Computed values

WNbO4 (P-6m2), -3% biaxial strain in the (0001) plane by PBE+D3(BJ) → near-Fermi-level density of states (DOS, window half-width ≈ 0.2 eV) 0.428 states/eV per atom, half-trace of the in-plane stress tensor (compression negative) -20.44 GPa
C40 TaSi2 (P6422), -1.5% uniaxial strain along [1-100] by PBE → near-Fermi-level density of states (DOS, window half-width ≈ 0.2 eV) 0.359 states/eV per atom
Lu2Y (R-3m) by PBEsol → near-Fermi-level density of states (DOS, window half-width ≈ 0.2 eV) 1.438 states/eV per atom, Fermi-surface average of v_F 2.738 10⁵ m/s
TaNbC2 (P-6m2) by SCAN → near-Fermi-level density of states (DOS, window half-width ≈ 0.2 eV) 0.798 states/eV per atom, Fermi-surface average of v_F 3.641 10⁵ m/s
PbSb (P6/mmm), on the lattice of SnSb by PBEsol → near-Fermi-level density of states (DOS, window half-width ≈ 0.2 eV) 0.514 states/eV per atom, Fermi-surface average of v_F 13.80 10⁵ m/s
TiHf3C3N (R3m), +2% biaxial strain in the (0001) plane, other dimensions held by PBE → near-Fermi-level density of states (DOS, window half-width ≈ 0.2 eV) 0.146 states/eV per atom, energy difference ΔE with respect to the unstrained lattice 17.10 meV per atom, half-trace of the in-plane stress tensor (compression negative) 11.25 GPa
HfVNb2N4 (Pmm2) by optB88-vdW → near-Fermi-level density of states (DOS, window half-width ≈ 0.2 eV) 0.443 states/eV per atom
ReMoS2Se2 (R3m) by LDA → near-Fermi-level density of states (DOS, window half-width ≈ 0.2 eV) 0.508 states/eV per atom
ordered CdS0.5Se0.5 (C2/m), +0.75% biaxial strain in the (100) plane by WC → near-Fermi-level density of states (DOS, window half-width ≈ 0.2 eV) 0.065 states/eV per atom, energy difference ΔE with respect to the unstrained lattice 0.744 meV per atom, half-trace of the in-plane stress tensor (compression negative) 0.821 GPa
Sc2AlP3 (P-6m2) by LDA → near-Fermi-level density of states (DOS, window half-width ≈ 0.2 eV) 0.190 states/eV per atom
Ti4AlC2Sb (P-6m2) by r2SCAN → near-Fermi-level density of states (DOS, window half-width ≈ 0.2 eV) 0.393 states/eV per atom
Ti2Mo3Ni (P3m1), at 2.5 GPa by PBEsol → near-Fermi-level density of states (DOS, window half-width ≈ 0.2 eV) 1.146 states/eV per atom